Q: What does r2SCAN+rVV10 give for ordered Hg₀.₂Zn₀.₈S (No. 160)?
A: The volume is 20.5 Å³/atom.

Q: What does r2SCAN+rVV10 give for ZrSnO4 (Cmmm)?
A: The volume is 12.4 Å³/atom.